First-principles data

Within DFT (r2SCAN), B33 TiNi is found to have a percent change of axes for 1 percent of volume (a) of 0.48, a percent change of axes for 1 percent of volume (b) of 0.32 and a percent change of axes for 1 percent of volume (c) of 0.19.

TaAs (#109) was studied in DFT (r2SCAN), where its percent change of axes for 1 percent of volume (a) equals 0.28 and its percent change of axes for 1 percent of volume (c) equals 0.44.